Simulation summary

## lone Cu adatom on 1.5% biaxially compressed Al(111)
RPBE results
remark: the same calculation in r2SCAN+rVV10 missed its lab check on metal adatoms
adsorption energy relative to the free atom (negative = bound): -2.430 eV

## gas-phase reaction CH3CH2N(CH3)CH3 → N(CH3)2 + C2H5
ωB97M-V//PBE0-D3(BJ) results
reaction enthalpy Δ_rH at T = 298 K: 323.8 kJ/mol

## the reaction AlCpI2* → AlI2* + (Cp)* on Al-terminated NiAl(100)
harmonic transition-state theory on RPBE//rev-vdW-DF2 results
remark: an adsorbate has partly split
log10(k_rev/s⁻¹) at 300 °C, per site at unit coverages: 6.4

## amorphous ZnSnO₃ network, reaction Zn-O + NH3 → Zn-NH2 + H-O of one molecule with one Zn-O bond, at one representative 2.09 Å Zn–O bond, attacked Zn coordinated by 4 O, leaving O by 2 Sn and 1 Zn at 95° and 140° to that bond
rev-vdW-DF2 on r²SCAN+rVV10 geometries results
remark: the same calculation in r2SCAN+rVV10 missed its lab check on reaction energies; a learned potential made the glass; other bonds change too; the search is unsure in glasses with a metal
energy of the product minus that of the free molecule plus the empty glass: 0.87 eV

## ferroelectric LiTaO₃, Ta-site vanadium
HSE06 results
remark: a charge may not be stable; a further charge may be stable; this method missed its lab check
lowest thermodynamically stable charge state: -3 e

## amorphous SiO₂ with a free OH coverage of 1.4 per nm², reaction Si* + 2 GaCl3(g) → [2 Ga in Si's place, with 2 Cl adsorbed]* + SiCl4(g) at a top Si atom (originally bonded to 4 O), surface unit cell of 1.45 nm²
ωB97M-V//r²SCAN+rVV10 results
remark: not checked against measurements; a state may be metastable; another Si also takes a fifth neighbour, which the equation doesn't show; one patch of a glass that a learned potential made; the site is in a strained three-membered ring; the surface is metastable, as it has a lower form
reaction energy for the conversion step: -0.24 eV

## reaction SiHCl3* → SiHCl2* + Cl* on Si-terminated PtSi(011) (axes b < a < c) precovered with 3.8 CH2CHCH2 per nm², 1.58 nm² surface supercell
harmonic transition-state theory on RPBE//rev-vdW-DF2 results
remark: the barrier may be too high, as the path starts above the reactants' lowest state; the layer rearranges into a higher form than its reference, and a lower one may exist; DFT didn't follow the whole path; the reactant is unbound in this method, so this means little
base-10 logarithm of the forward reaction rate constant in s⁻¹ at 200 °C: -12.2
base-10 logarithm of the forward reaction rate constant in s⁻¹ at 300 °C: -8.1
base-10 logarithm of the forward reaction rate constant in s⁻¹ at 400 °C: -5.2

## β-Si3N4(10-10) with 4.5 NH2 and 4.5 NH per nm², etch step (*N)3Si(NH2) + HCl(g) → (*N)3SiCl + NH3(g) (HCl replacing NH2), 1.32 nm² cell
transition-state theory on HSE06-D3(BJ)//r²SCAN+rVV10 results
remark: r2SCAN+rVV10 missed its lab check on barriers; a higher saddle may lie on the way; a lower path may exist; a proton is already shared or passed in the adsorbed state; the saddle covers only a later part of the step
log₁₀[k(25 °C)/s⁻¹] for reaction from the adsorbed complex: -12.3
log₁₀[k(250 °C)/s⁻¹] for reaction from the adsorbed complex: -1.6
log₁₀[k(600 °C)/s⁻¹] for reaction from the adsorbed complex: 4.1

## F-43m GaP with [Ge_Ga] = 1.5×10²¹ cm⁻³ (6.25% of Ga sites), neutral dopants arranged periodically, fixed undoped r2SCAN cell, without spin-orbit interaction
r2SCAN results
remark: the same calculation in HSE06 missed its lab check
calculated change in the gap between the host-like VBM and CBM on doping: -0.110 eV

## V₂AlC (P6₃/mmc), B bound to the C vacancy, vacancy creation plus B insertion beside 6 V, B₂H₆ dissociating to supply B and give off H₂, removed C at the pure element's chemical potential
r2SCAN results
remark: not checked against measurements
solution energy without ZPE correction: 0.91 eV
solution energy E_sol including zero-point energy: 0.60 eV

## CHF₃ on the aminated (001) surface of monoclinic HfO₂, carrying 3.8 bridging NH₂ and 3.8 bridging OH groups per nm², coverage 0.95 × 10¹⁴ cm⁻², molecular state
r²SCAN+rVV10 results
remark: the surface is metastable, as it has a lower form
min. d(F–Hf), adsorbate F to surface Hf: 2.84 angstrom
largest adsorption-induced change in C-F bond length: 0.026 angstrom
largest adsorption-induced change in C-H bond length: 0.001 angstrom

## Mg substituting for Hf near the a-HfO₂/a-InGaZn₄O₇ interface, distance to interface 1 = 0.7 Å, in a-HfO₂, O coordination number 5
HISS results
remark: one site in one model; a metastable level in HSE06; involves a charge at which the stack's own anions bond to each other; the same calculation in HSE06 missed its lab check
(+1/0) charge transition level above the a-InGaZn₄O₇ VBM: 1.68 eV
(0/-1) charge transition level above the a-InGaZn₄O₇ VBM: 2.48 eV

## GaN, Ca–vacancy complex (Ca_Ga–Vac_N), charge +1, spin 1/2, about Cs symmetry, nucleus: N with 4 Ga at 1.90 to 1.97 Å, 1.9 Å from the atom with the most spin, mean of 2 alike
DD-PBE0 on HSE06 geometries results
¹⁴N isotropic hyperfine coupling constant: 6.72 MHz
¹⁴N anisotropic hyperfine constant b (A∥ = a + 2b): 1.72 MHz
¹⁴N quadrupole coupling constant e²qQ/h: 0.76 MHz
net unpaired spin inside the atomic Voronoi polyhedron: 0.033 electrons

## In-Ga-Zn oxide (amorphous, 2:1:3 metal atomic ratio), O atom (bonded to 3 In and 1 Ga; 3.67 Å from the defect) at interstitial H (charge +1; as a hydroxyl; nearest metals In at 2.5 Å, In at 2.6 Å, Ga at 2.6 Å, Zn at 2.7 Å and In at 2.7 Å)
LAK on r²SCAN geometries results
remark: such values missed their lab check; a learned potential made the glass
¹⁷O quadrupolar coupling constant C_Q: 3.33 MHz

## Si in bcc W (at the Σ13 (431)[1̄11] STGB), dopant on W site, 0.98 dopant atoms/nm²
LAK + Landauer transport results
remark: the same calculation in r2SCAN missed its lab check on pure metals' clean boundaries; the functionals differ widely on the added resistance; may not be converged
segregation-induced change in GB specific resistance: -0.070 fΩ m²
area-normalized resistance: 1.82 fΩ m²
mean electron reflectance: 56.7 %
Landauer conductance per unit area: 0.3111 ×10¹⁵ S/m²

## In-Ga-O in the amorphous phase (In:Ga at. ratio 3:1), O atom (neighbours In at 2.06 Å (which has 6 O), In at 2.11 Å (6 O), In at 2.13 Å (6 O); 3.42 Å from the defect) at an O vacancy with one H 2.3 Å away (charge -1; as H on metal; the missing O was bonded to 3 In; the metals nearest to the vacant site are In at 1.3 Å, In at 2.0 Å, In at 2.5 Å, In at 3.7 Å and In at 3.8 Å)
LAK ΔSCF on r²SCAN geometries results
remark: not checked against measurements; a learned potential made the glass; the structure isn't a minimum in HSE06; it may ionize in a larger cell; metals trap two of the electrons, and in HSE06 such forms are almost never as stable as charge +1; without the cell's charged background, about 0.2 eV higher per unit of positive charge
O 1s BE shift vs. mean O BE of the defect-free film: -0.73 eV